Simulation summary

| formula | symmetry | system | method | remark | result |
|---|---|---|---|---|---|
| In₄PAs₃ | P222₁, No. 17 | Si dopant on an As site (site 3 of 3), 1 in 12 | r2SCAN | - | calculated maximum gap around the Fermi energy 0.225 eV; calculated gap between the highest occupied and lowest unoccupied levels 0.000 eV |
| Ag₂HgGeSSe₃ | Cm, No. 8 | (010) facet, 4.1 Å film | HSE06 | - | conduction band minimum below the vacuum level 3.61 eV |
| Os₄SiGe₃ | R3, No. 146 | - | SevenNet-0 (machine-learned potential) | - | bulk modulus K 175 GPa |
| CrRh₂ | Cmcm, No. 63 | (010) facet, 20.5 Å film | HSE06 | doubtful: it includes the strain energy of another functional's geometry | surface formation energy 3.07 J/m2 |
| NbRhCu₄ | F-43m, No. 216 | - | PBEsol | - | electronic density of states near the Fermi level (within about 0.4 eV) 0.412 states/eV per atom |
| beta-Nb2C | P-31m | Sc substituting for Nb, 1 in 18 | HSE06 | doubtful: it includes the strain energy of another functional's geometry | substitutional energy 0.75 eV |
| Co₃PtPd₂ | - | thin film exposing the (100) face, about 11 Å thick (on the ordered crystal's own axes), with Cu for the outermost Pd | HSE06 | - | electronic density of states near the Fermi level (within about 0.2 eV) 0.276 states/eV per atom; spin polarization near the Fermi level -19.39 %; maximum local spin moment 2.333 μ_B |
| PtNi₂Sn₄ | R-3m, No. 166 | - | PET-OMat-S (machine-learned potential) | - | elastic modulus C44 51.60 GPa; Poisson's ratio (Voigt–Reuss–Hill average) 0.316; longitudinal sound speed in the polycrystalline material 4.019 km s⁻¹; transverse wave speed cT in a polycrystalline solid 2.086 km s⁻¹; Debye temperature from elastic constants 257.5 K |
| V₅Au | P2/m, No. 10 | - | PET-OMAD-S (machine-learned potential) | - | bulk modulus K 189 GPa |
| NaH | Fm-3m | (001) surface, 11.9 Å film | r2SCAN | - | conduction band minimum below the vacuum level 0.56 eV |
| VMnAl2 | - | (110) film, about 12 Å thick, with Si for the outermost Al | r2SCAN | doubtful | magnetic moment per atom 0.14 μ_B/atom |
| K2AlH5 | P4/mmm | Pb substituting for Al, 1 in 4 | LDA | doubtful: the moment doesn't fit the electron count, so bands are partly filled on this k-mesh | total spin moment ms of the cell 0.548 μ_B; maximum local spin moment 0.078 μ_B |
| SnGeSSe | Pm | neutral S vacancy (site 4 of 4), 32-atom cell, from the pure elements | rev-vdW-DF2 | doubtful | defect formation energy 1.72 eV |
| Mg₃HgSe₄ | P-43m, No. 215 | Tl dopant on a Hg site, 1 in 4 | TASK | - | total spin moment ms of the cell 0.988 μ_B; maximum local spin moment 0.210 μ_B |
| Hf₈InGa₃C₄ | Imm2, No. 44 | - | PET-OMat-S (machine-learned potential) | - | highest Γ-point phonon frequency of the simulation cell 614.0 cm-1; E_mix (ref. Hf₂GaC and Hf₂InC, both P63/mmc) 6.177 meV per atom |
| Y6AsPSb4 | Cmmm | - | CHGNet 0.3.0 (machine-learned potential) | - | G_VRH 9.63 GPa; Hill Young's modulus EH 27.16 GPa; E_mix (ref. Y₃PSb₂ and Y₃AsSb₂, both I4/mmm) 0.054 meV per atom; Poisson's ratio (Voigt–Reuss–Hill average) 0.410; longitudinal sound speed in the polycrystalline material 3.372 km s⁻¹; transverse wave speed cT in a polycrystalline solid 1.317 km s⁻¹ |
| Sc₂ZrPd₃ | P4/mmm, No. 123 | (110) facet, 9.1 Å film | r2SCAN | - | surface formation energy 1.31 J/m2 |
| hafnon (HfSiO₄) | - | Ag dopant on a Si site, 1 in 6 | r2SCAN | - | total spin moment ms of the cell 1 μ_B; maximum local spin moment 0.307 μ_B |
| Fe₂Pt₂Ni₅ | C2/m, No. 12 | (100) facet, 12.0 Å film | PBEsol | - | magnetic moment per atom 1.09 μ_B/atom |
| Zr₃Sb₄ | I4/mmm, No. 139 | Hf dopant on a Zr site (14-fold site), 1 in 15 | PET-OMat-S (machine-learned potential) | - | substitutional energy 0.51 eV |
| BaCaSb | P4/nmm, No. 129 | - | vdW-DF3-opt1 | - | volume 35.6 Å³/atom |
| Sr₂YAsO₆ | R-3, No. 148 | Si dopant on an As site, 1 in 4 | MACE-MPA-0 (machine-learned potential) | - | substitutional energy -3.01 eV |
| MgPtPdAu | Pmmm | neutral Au vacancy, 32-atom cell, from the pure elements | r2SCAN+SOC | - | defect formation energy 1.77 eV |
| W4Mo3 | C2/m | - | MACE-MPA-0 (machine-learned potential) | without LO-TO splitting | ω_max(Γ) 241 cm-1 |